Calculated properties

HSE06 run on monoclinic Ti2Te3(100) surface [C2/m, monoclinic], 12.0 Å slab (remark: doubtful) finished: electron affinity = 4.22 eV
HSE06 run on trigonal Zn2MgP2(11-20) surface [P-3m1, trigonal], 3.9 Å slab finished: electron affinity = 3.28 eV
vdW-DF3-opt1 run on cubic dizirconium carbide(001) surface [Fd-3m, cubic], 4.7 Å slab finished: electron affinity = 3.71 eV
PBEsol run on trigonal TlHgRbCl6(11-20) surface [P312, trigonal], 10.2 Å slab finished: electron affinity = 5.16 eV
HSE06+D3 run on monoclinic Zr3S2Se3Te [Cm, monoclinic], 2D sheet, 2-layer finished: electron affinity = 5.00 eV
PBEsol run on CrCu2Se4, aluminum on the copper site (Al_Cu) in a sheet, 1-in-8 replacement finished: electron affinity = 4.89 eV
rVV10 run on ScBiSb2Se6 [Cm], sheet, 2 layers (remark: doubtful) finished: electron affinity = 4.64 eV
PBEsol run on MnAg3F7, film, in (010) orientation,, thickness: approx. 11 Å, indexing: ordered cell finished: electron affinity = 5.21 eV